{"formula": "TeO2", "sg": "C2/c", "case": "+3% shear strain between [100] and [010]", "xc": "r2SCAN+rVV10", "electron effective mass [electron masses]": 0.48}
{"formula": "In3Se4", "sg": "#166", "case": "at 2 GPa", "xc": "r2SCAN+D3(BJ)", "lattice constant a [Å]": 3.960, "lattice constant c [Å]": 37.25, "density [g/cm³]": 6.501, "mean distance to the nearest neighbour [Å]": 2.706, "shortest distance from In to its first shell of neighbours [Å]": 2.632, "longest distance from In to its first shell of neighbours [Å]": 2.805, "experiment": "In3Se4 (layered rhombohedral, R-3m) at ambient pressure: a = 3.964, c = 39.59 Å"}
{"formula": "As3CuGe2", "sg": "#44", "xc": "DFT (LDA)", "remark": "doubtful: it includes the strain energy of another functional's geometry", "formation energy [eV per atom]": 0.0}
{"formula": "HgTe", "sg": "F-43m", "xc": "Stillinger-Weber (force field)", "longitudinal speed of sound in a polycrystal [km/s]": 2.759, "transverse speed of sound in a polycrystal [km/s]": 1.336, "elastic Debye temperature [K]": 138.3, "experiment": "longitudinal speed of sound = 2.76 km/s (298 K), Debye temperature = 148 K (zincblende, calorimetric, low-temperature limit)"}